{"formula": "Zn4O3S", "sg": "I-42m", "xc": "r2SCAN meta-GGA", "electron density of states mass [m_e]": 0.19, "effective density of conduction states at 300 K [per cm³]": 2e+18, "distance to the next conduction band [eV]": 3.63, "hole mass [m_e]": 1.6, "hole density of states mass [m_e]": 3.4, "effective density of valence states at 300 K [per cm³]": 1.6e+20}
{"formula": "FeInF6", "sg": "R-3", "xc": "r2SCAN+U", "electron density of states mass [m_e]": 20, "effective density of conduction states at 300 K [per cm³]": 2.2e+21, "distance to the next conduction band of its spin [eV]": 0.00, "hole mass [m_e]": 2.0, "hole density of states mass [m_e]": 3.8, "effective density of valence states at 300 K [per cm³]": 1.8e+20}
{"formula": "Pb2VO2F5", "sg": "P-1", "xc": "r2SCAN meta-GGA", "electron density of states mass [m_e]": 8.0, "effective density of conduction states at 300 K [per cm³]": 5.7e+20, "distance to the next conduction band [eV]": 0.05, "hole mass [m_e]": 2.9, "hole density of states mass [m_e]": 3.5, "effective density of valence states at 300 K [per cm³]": 1.7e+20}
{"formula": "PrSmO2Cl2", "sg": "P4mm", "xc": "r2SCAN meta-GGA", "electron density of states mass [m_e]": 0.53, "effective density of conduction states at 300 K [per cm³]": 9.7e+18, "distance to the next conduction band [eV]": 0.43, "hole mass [m_e]": 2.4, "hole density of states mass [m_e]": 12, "effective density of valence states at 300 K [per cm³]": 1e+21}
{"formula": "C18H13ClN2O2", "sg": "P-1", "xc": "r2SCAN+rVV10", "electron density of states mass [m_e]": 2.7, "effective density of conduction states at 300 K [per cm³]": 1.1e+20, "distance to the next conduction band [eV]": 0.11, "hole mass [m_e]": 4.0, "hole density of states mass [m_e]": 5.3, "effective density of valence states at 300 K [per cm³]": 3.1e+20}
{"formula": "FrAgH2", "sg": "Fd-3m", "xc": "r2SCAN meta-GGA", "electron density of states mass [m_e]": 0.24, "effective density of conduction states at 300 K [per cm³]": 2.9e+18, "distance to the next conduction band [eV]": 1.39, "hole mass [m_e]": 1.4, "hole density of states mass [m_e]": 8.9, "effective density of valence states at 300 K [per cm³]": 6.6e+20}
{"formula": "Ca2GeB2O7", "sg": "P-421m", "xc": "r2SCAN meta-GGA", "electron density of states mass [m_e]": 0.61, "effective density of conduction states at 300 K [per cm³]": 1.2e+19, "distance to the next conduction band [eV]": 1.56, "hole mass [m_e]": 8.1, "hole density of states mass [m_e]": 18, "effective density of valence states at 300 K [per cm³]": 1.9e+21}
{"formula": "InVF6", "sg": "Fm-3m", "xc": "r2SCAN+U", "electron density of states mass [m_e]": 14, "effective density of conduction states at 300 K [per cm³]": 1.3e+21, "distance to the next conduction band of its spin [eV]": 0.70, "distance to the conduction bottom of the other spin [eV]": 1.25, "hole mass [m_e]": 13, "hole density of states mass [m_e]": 11}
{"formula": "RuAsTe", "sg": "P21/c", "xc": "r2SCAN meta-GGA", "electron density of states mass [m_e]": 1.8, "effective density of conduction states at 300 K [per cm³]": 6.2e+19, "distance to the next conduction band [eV]": 0.00, "hole mass [m_e]": 0.85, "hole density of states mass [m_e]": 0.99, "effective density of valence states at 300 K [per cm³]": 2.5e+19}
{"formula": "Ag2MgTiSe4", "sg": "I-4", "xc": "r2SCAN+rVV10", "electron density of states mass [m_e]": 1.9, "effective density of conduction states at 300 K [per cm³]": 6.7e+19, "distance to the next conduction band [eV]": 0.05, "hole mass [m_e]": 1.2, "hole density of states mass [m_e]": 2.7, "effective density of valence states at 300 K [per cm³]": 1.1e+20}
{"formula": "LiTl2MoF6", "sg": "Fm-3m", "xc": "r2SCAN+U", "electron density of states mass [m_e]": 0.67, "effective density of conduction states at 300 K [per cm³]": 1.4e+19, "distance to the next conduction band of its spin [eV]": 1.27, "distance to the conduction bottom of the other spin [eV]": 0.17, "hole mass [m_e]": 7.7, "hole density of states mass [m_e]": 17}
{"formula": "Ag2MnGeS4", "sg": "I-42m", "xc": "r2SCAN meta-GGA", "electron density of states mass [m_e]": 0.32, "effective density of conduction states at 300 K [per cm³]": 4.5e+18, "distance to the next conduction band of its spin [eV]": 1.04, "hole mass [m_e]": 2.1, "hole density of states mass [m_e]": 3.9, "effective density of valence states at 300 K [per cm³]": 1.9e+20}
{"formula": "SrZr(PO4)2", "sg": "C2/m", "xc": "r2SCAN meta-GGA", "electron density of states mass [m_e]": 3.2, "effective density of conduction states at 300 K [per cm³]": 1.4e+20, "distance to the next conduction band [eV]": 0.30, "hole mass [m_e]": 4.2, "hole density of states mass [m_e]": 9.1, "effective density of valence states at 300 K [per cm³]": 6.9e+20}
{"formula": "Y2HfO5", "sg": "C2/c", "xc": "r2SCAN meta-GGA", "electron density of states mass [m_e]": 5.7, "effective density of conduction states at 300 K [per cm³]": 3.4e+20, "distance to the next conduction band [eV]": 0.29, "hole mass [m_e]": 2.8, "hole density of states mass [m_e]": 6.1, "effective density of valence states at 300 K [per cm³]": 3.8e+20}
{"formula": "Sr3NbAs3O", "sg": "Pnma", "xc": "r2SCAN+rVV10", "electron density of states mass [m_e]": 2.1, "effective density of conduction states at 300 K [per cm³]": 7.6e+19, "distance to the next conduction band [eV]": 0.00, "hole mass [m_e]": 1.0, "hole density of states mass [m_e]": 1.6, "effective density of valence states at 300 K [per cm³]": 5.1e+19}
{"formula": "Cs2AmCl6", "sg": "I4/mmm", "xc": "r2SCAN+rVV10", "electron density of states mass [m_e]": 6.2, "effective density of conduction states at 300 K [per cm³]": 3.8e+20, "distance to the next conduction band of its spin [eV]": 0.00, "distance to the conduction bottom of the other spin [eV]": 2.21, "hole mass [m_e]": 2.1, "hole density of states mass [m_e]": 1.4}
{"formula": "MnWO3", "sg": "R-3", "xc": "r2SCAN+U", "electron density of states mass [m_e]": 0.75, "effective density of conduction states at 300 K [per cm³]": 1.6e+19, "distance to the next conduction band of its spin [eV]": 0.37, "distance to the conduction bottom of the other spin [eV]": 0.92, "hole mass [m_e]": 3.0, "hole density of states mass [m_e]": 6.3}
{"formula": "Rb2S5", "sg": "P212121", "xc": "r2SCAN+rVV10", "electron density of states mass [m_e]": 2.7, "effective density of conduction states at 300 K [per cm³]": 1.1e+20, "distance to the next conduction band [eV]": 0.00, "hole mass [m_e]": 6.2, "hole density of states mass [m_e]": 7.1, "effective density of valence states at 300 K [per cm³]": 4.7e+20}
{"formula": "PuHBr2", "sg": "P63/mmc", "xc": "r2SCAN+rVV10", "electron density of states mass [m_e]": 20, "effective density of conduction states at 300 K [per cm³]": 2.2e+21, "distance to the next conduction band of its spin [eV]": 0.00, "hole mass [m_e]": 26, "hole density of states mass [m_e]": 17, "effective density of valence states at 300 K [per cm³]": 1.8e+21}
{"formula": "BaCu3V2O8(OH)2", "sg": "C2/m", "xc": "r2SCAN meta-GGA", "electron density of states mass [m_e]": 12, "effective density of conduction states at 300 K [per cm³]": 1.1e+21, "distance to the next conduction band of its spin [eV]": 0.09, "hole mass [m_e]": 6.1, "hole density of states mass [m_e]": 7.3, "effective density of valence states at 300 K [per cm³]": 5e+20}
{"formula": "GaCrO3", "sg": "C2/c", "xc": "r2SCAN+U", "electron density of states mass [m_e]": 4.7, "effective density of conduction states at 300 K [per cm³]": 2.5e+20, "distance to the next conduction band of its spin [eV]": 0.15, "hole mass [m_e]": 17, "hole density of states mass [m_e]": 19, "effective density of valence states at 300 K [per cm³]": 2.1e+21}
{"formula": "Sr3MnTa2O9", "sg": "P-3m1", "xc": "r2SCAN+U", "electron density of states mass [m_e]": 0.93, "effective density of conduction states at 300 K [per cm³]": 2.2e+19, "distance to the next conduction band of its spin [eV]": 0.11, "hole mass [m_e]": 2.6, "hole density of states mass [m_e]": 7.3, "effective density of valence states at 300 K [per cm³]": 5e+20}
{"formula": "Sr4CrN4", "sg": "Pnma", "xc": "r2SCAN meta-GGA", "electron density of states mass [m_e]": 4.5, "effective density of conduction states at 300 K [per cm³]": 2.4e+20, "distance to the next conduction band [eV]": 0.00, "hole mass [m_e]": 1.5, "hole density of states mass [m_e]": 3.4, "effective density of valence states at 300 K [per cm³]": 1.6e+20}
{"formula": "TlYBi2O6", "sg": "R3", "xc": "r2SCAN meta-GGA", "electron density of states mass [m_e]": 5.0, "effective density of conduction states at 300 K [per cm³]": 2.8e+20, "distance to the next conduction band [eV]": 1.21, "hole mass [m_e]": 5.4, "hole density of states mass [m_e]": 5.5, "effective density of valence states at 300 K [per cm³]": 3.2e+20}